First-principles data

Formula  Space group  Method  Result
TiOF2  No. 20  r2SCAN+rVV10  max. phonon frequency 1031 1/cm; highest zone-center longitudinal optical phonon frequency 1031 1/cm; phonon band centre 352 1/cm; Debye temperature from the first moment of the phonon density of states 675 K; largest frequency gap in the phonon band structure 0 1/cm; zero-point vibrational energy 65.4 meV atom⁻¹
TiFe2O5  No. 63  r2SCAN+U  max. phonon frequency 822 1/cm; highest zone-center longitudinal optical phonon frequency 822 1/cm; phonon band centre 371 1/cm; Debye temperature from the first moment of the phonon density of states 712 K; largest frequency gap in the phonon band structure 0 1/cm; zero-point vibrational energy 69.0 meV atom⁻¹
InAgSbSe4  No. 74  r2SCAN+rVV10  max. phonon frequency 227 1/cm; phonon band centre 117 1/cm; Debye temperature from the first moment of the phonon density of states 225 K; largest frequency gap in the phonon band structure 0 1/cm; zero-point vibrational energy 21.8 meV atom⁻¹; constant-volume specific heat capacity at 298 K 0.256 J/(g K)
Ca2Ag3RuO6  C2/m  r²SCAN  max. phonon frequency 677 1/cm; phonon band centre 300 1/cm; Debye temperature from the first moment of the phonon density of states 575 K; largest frequency gap in the phonon band structure 9 1/cm; zero-point vibrational energy 55.7 meV atom⁻¹; constant-volume specific heat capacity at 298 K 0.405 J/(g K)